DFT results

r2SCAN + spin-orbit coupling predicts that hexagonal Pd2Ge (r2SCAN structure) has a ballistic conductance per unit area across the (0001) plane of 0.520 ×10¹⁵ S/m², a ballistic conductance per unit area across the (10-10) plane of 0.393 ×10¹⁵ S/m², a ballistic conductance per unit area across the (11-20) plane of 0.396 ×10¹⁵ S/m² and a ballistic conductance per unit area across the (10-11) plane of 0.479 ×10¹⁵ S/m².
harmonic transition-state theory on optB88-vdW//rev-vdW-DF2 predicts that surface decomposition of SiHBr* to SiBr* + H* on the Si termination of tetragonal-phase MoSi2(112) (remark: the same calculation in rev-vdW-DF2 missed its lab check on barriers; the surface itself rearranges; the barrier may be too low, as DFT didn't follow the whole path) has a log10 of the reverse rate coefficient in s⁻¹ per surface site at 300 °C, for unit coverages of the reacting species of 6.7.
LAK on r2SCAN geometries predicts that a Ga atom (bonded to 4 O; 4.00 Å from the defect) at an O vacancy (charge 0; the missing O was bonded to 1 Ga and 3 Zn; nearest metals Zn at 1.5 Å, Ga at 1.7 Å, Zn at 1.8 Å, Zn at 2.5 Å and Ga at 3.3 Å) in amorphous Ga-Zn oxide (Ga:Zn = 1:1) (remark: such values missed their lab check; a learned potential made the glass; the sign means little, as η is near 1) has a C_Q(⁷¹Ga) of -3.9 MHz.
LAK ΔSCF on r2SCAN geometries predicts that an In atom (neighbours O at 2.07, 2.09, 2.10, 2.10 and 2.24 Å; nearest metal Zn at 3.10 Å) in melt-quenched amorphous InGaZnO4 (quench rate 3 K/ps) (defect-free, quenched sample 2) (remark: not checked against measurements; a learned potential made the glass) has an In 3d core-level shift (CLS) from the mean In binding energy in the pristine film of -0.08 eV.
ωB97X-D3(BJ) gives the gas-phase oxidative addition of SiH4 to Mo(C6H6)(CO)2 to form MoH(C6H6)(SiH3)(CO)2 a q_Hirshfeld(Mo) in the first reactant of 0.32 e, a r(Si-H) for the reacting bond of reactant 2 of 1.48 Å, a Mayer bond order in reactant 2 of the Si–H bond involved in the reaction of 0.96 and a Hirshfeld charge on Si in the second reactant of 0.29 e.
r2SCAN+rVV10 gives an O atom (bonded to C, and to Ti of the surface) of intact adsorbed CF3COOH on pristine TiN(100) (coverage 0.86 per nm²) (remark: at best metastable, as a reacted form is lower) a bond distance R(O–C) of 1.32 Å, an adsorbate–substrate bond distance d(O–Ti) of 2.03 Å and a z coordinate relative to the highest non-hydrogen atom of the slab without adsorbate of 1.9 Å.
r2SCAN+rVV10 gives a wurtzite-type AlN(0001) layer contacted on both sides by grounded VN(001) electrodes (8 cation planes thick, rock-salt VN strained to fit the film, abrupt single-domain model, planes counted from the interface that the polarization points away from) (remark: not checked against measurements; the electrode is strained by up to 7.3%; an electrode reconstructed) a layer-averaged cation Bader charge (cation layer 1) of 2.39 e, a layer-averaged cation Bader charge (cation layer 2) of 2.40 e, a layer-averaged cation Bader charge (cation layer 3) of 2.40 e, a layer-averaged cation Bader charge (cation layer 4) of 2.40 e, a layer-averaged cation Bader charge (cation layer 5) of 2.40 e and a layer-averaged cation Bader charge (cation layer 6) of 2.40 e.
HSE06-D3(BJ)//r2SCAN+rVV10 gives the reaction O-H* + MoCl5 → O-MoCl4* + HCl at a full inhibitor layer of CF3C2H4SH (bound by CF3C2H4SH + OH* → C3H4SF3* + H2O; 2.7 per nm²) on a-Al2O3 with an OH site density of 7.2 sites/nm² (1.11 nm² cell) (remark: not checked against measurements; one patch of a glass that a learned potential made; other bonds change too; the slab has a lower form) an energy of the separated products relative to the separated reactants of -0.68 eV.
r2SCAN on r2SCAN+rVV10 geometries predicts that a Cl atom (in Cl3Hf; bonded to Hf, and to La of the surface; accepting 2 H bonds from O; one of 2 alike) of the adsorbed product of the step O-H* + HfCl4 → O-HfCl3* + HCl on hydroxylated hexagonal La2O3(0001) (10.0 OH/nm²) (coverage 0.83 per nm²) (remark: one of several forms of this termination; the surface is metastable, as it has a lower form; the product may have lower forms; a little less sure, as it converged slowly) has a Cl Bader charge (core-hole state, incl. hole charge) of 0.03 e and a screening electrons gained by the adsorbate with the core hole (Bader count, which overstates charge transfer) of 0.20.
RPBE on r2SCAN geometries predicts that V_{Co} migration in CoSi2 [Fm-3m] (self-diffusion, rich limits set by the pure elements or spontaneous vacancies, ignoring other compounds) (remark: the same calculation in r2SCAN missed its lab check; diffusion in real samples may be far faster) has an activation energy for diffusion including vacancy formation in the cobalt-rich limit of 4.35 eV and an activation energy for diffusion including vacancy formation in the silicon-rich limit of 3.12 eV.
CCSD(T)//ωB97X-D3(BJ) predicts that the electron-induced dipolar dissociation of gaseous MoClBr4 into Cl⁻ and MoBr4⁺ (remark: not checked against measurements; some of this molecule's thresholds have a large triples correction) has an E_th (thermochemical, 0 K) of 6.71 eV.
ωB97M-V//ωB97X-D3(BJ) predicts that the gas-phase dissociative ionization e⁻ + TaCl(OEt) → TaCl + OEt⁺ (rearranged) + 2 e⁻ (remark: not checked against measurements; a ground state's spin is unsure; spin-contaminated) has an E_th (thermochemical, 0 K) of 11.63 eV.
r²SCAN predicts that Ge replacing Rh at the coherent twin interface with (111) twin plane in Rh [Fm-3m] (remark: this method missed its lab check) has a change in fault energy per 1% of sites, estimated for a dilute random solid solution of -4.1 mJ/m².
r2SCAN on r2SCAN+rVV10 geometries predicts that an antipolar Pbca Hf0.5Zr0.5O2 (201) slab in vacuum (5 cation layers) (indexed on a 10.0 × 5.2 × 5.1 Å cell, Hf and Zr in alternate planes, bare) (remark: not checked against measurements) has a relative energy of the parent bulk polymorph, referenced to bulk monoclinic P21/c of 40.9 meV per cation.
LDA gives Mg-substituted polar orthorhombic ZrO2 with Mg on 3.12% of cation sites and 1.56% of the O sites vacant to compensate it ((001) film at -3% biaxial strain, one quasi-random Zr31MgO63 cell, uniform polarization reversal with the polar and spacer layers swapping roles) (remark: not checked against measurements) a polarization switching barrier of 45.1 meV per formula unit, an end-point energy difference of the switching path (final minus initial) at fixed dopant arrangement of 29.8 meV per formula unit and a P_s = ΔP/2 along the c axis of 59.3 μC cm⁻².
r2SCAN+rVV10 predicts that the reaction O-H* + HfCp2Me2 → O-Hf(C5H5)Me2* + CpH (HfCp2Me2 = bis(cyclopentadienyl)dimethylhafnium) on β-Si3N4(0001) with 6.0 OH/nm² and 6.0 NH/nm² (1.50 nm² cell) (remark: this method missed its lab check on barriers; the slab has a lower form) has an activation energy E_a referenced to the adsorbed state of 1.69 eV and a ΔE_TS (vs. separated reactants) of 0.99 eV.